Calculated properties

When an O atom (neighbours Ga at 1.88 Å (which has 4 O), In at 2.07 Å (5 O), In at 2.12 Å (5 O); 2.76 Å from the defect) at an O vacancy holding one H (charge +1; as H on metal; the missing O was bonded to 2 Ga and 1 Zn; nearest metals Zn at 2.0 Å, Ga at 2.5 Å, Ga at 3.3 Å, In at 3.6 Å and In at 3.7 Å) in a-InGaZnO4 at a low density of 4.75 g/cm³ is calculated with HSE06 ΔSCF on r2SCAN geometries (remark: not checked against measurements; a learned potential made the glass; includes a lasting rearrangement of the glass; without the cell's charged background, about 0.2 eV higher per unit of positive charge), the XPS chemical shift ΔE_b of the O 1s level relative to its mean in the defect-free film is 0.10 eV.
When an interstitial B atom (B_{i}) in alpha-quartz silicon dioxide (charge +3, atom: O with 1 B at 1.51 Å and 2 Si at 1.74 to 1.77 Å, 1.5 Å from the defect) is calculated with r2SCAN ΔSCF (remark: such values missed their lab check), the O 1s core-level binding energy shift from the defect-free crystal is 5.24 eV, the initial-state component of the oxygen 1s XPS chemical shift, referenced to the defect-free host is 5.46 eV and the core-hole screening component of the oxygen 1s XPS chemical shift vs. the defect-free crystal is -0.22 eV.
When an O atom (bonded to 1 Al at 1.85 Å and 2 Zr at 2.04 to 2.15 Å; 2.9 Å from the defect's centre; 1.7 Å into the amorphous ZrO2 from the interface) at an O vacancy (charge 0; 3.1 Å into the amorphous ZrO2 from the interface) in a stack of amorphous ZrO2 on an amorphous Al2O3 substrate is calculated with PBEsol ΔSCF on HSE06 geometries (remark: atoms' shifts narrowly missed their lab check; one small model of the interface; includes a wider rearrangement of the stack), the O 1s BE shift vs. the same atom without the defect is 0.29 eV, the O 1s initial-state shift referenced to the same atom without the defect is 0.36 eV and the final-state contribution to the O 1s core-level shift relative to the same atom without the defect is -0.07 eV.
When an O atom (bonded to 2 Si at 1.61 Å with an angle of 123°; 3.5 Å from the defect's centre; 0.4 Å into the amorphous SiO2 from the interface) at a Si dangling bond (backed by three Si, a centre of the Pb family) (charge +1; 2.6 Å into the Si from the interface) in a stack of SiO2/Si(110) (model 2) is calculated with PBEsol ΔSCF on HSE06 geometries (remark: atoms' shifts narrowly missed their lab check; one small model of the interface), the O 1s BE shift vs. the same atom without the defect is 0.35 eV, the O 1s initial-state shift referenced to the same atom without the defect is 0.43 eV and the final-state contribution to the O 1s core-level shift relative to the same atom without the defect is -0.08 eV.